1. heavily doped InGaZnO4 (R3m) in which 3.1×10²¹ tantalum atoms per cm³ replace 25% of the gallium atoms, non-SOC calculation, crystal with distinct Ga and Zn layers, ordered array of charge-neutral dopants, undoped lattice constants from r2SCAN: LAK on r²SCAN geometries (remark: not checked against measurements; dopant states pin the Fermi level, so the carrier count is an estimate) mean energy of the second-lowest majority-spin Ta d level in the conduction band (above the valence band edge) 5.01 eV, bottom of the second-lowest majority-spin Ta d level in the conduction band (above the valence band edge) 4.35 eV, top of the second-lowest majority-spin Ta d level in the conduction band (above the valence band edge) 5.41 eV, filling of the second-lowest majority-spin Ta d level in the conduction band 0.0 %, share on Ta of the second-lowest majority-spin Ta d level in the conduction band 56 %